O-deficient, N-doped tetragonal ZrO₂ (P42/nmc) with 3.12% N on anion sites and 1.56% compensating vacancies on O sites, coherent with the polar phase's (111) plane at 0% biaxial strain, in its own energetically preferred orientation, Zr₃₂O₆₁N₂ simulation cell | DFT (r2SCAN) (remark: not checked against measurements) | direction-averaged optical permittivity: 5.18
bare W(110) surface, reaction Hf(MeCp)2Me2 → Hf(MeCp)Me2* + MeCp* (Hf(MeCp)2Me2 = dimethylbis(methylcyclopentadienyl)hafnium), 1.13 nm² periodic slab, gas held at 10 Pa | transition-state theory on r2SCAN+rVV10 (remark: this method missed its lab check on sticking probabilities; a higher saddle may lie on the way; crowded by its periodic images; no saddle was found; other bonds change too; the adsorbed molecule has a nearly broken bond; the product can fall back, so it assumes a further step that takes 1 s; with estimated vibrations) | log10 of net reaction events per site per second at 150 °C, disregarding competing reactions: -4.3 | log10 of net reaction events per site per second at 250 °C, disregarding competing reactions: -3.4 | log10 of net reaction events per site per second at 350 °C, disregarding competing reactions: -2.8 | log10 of net reaction events per site per second at 450 °C, disregarding competing reactions: -2.4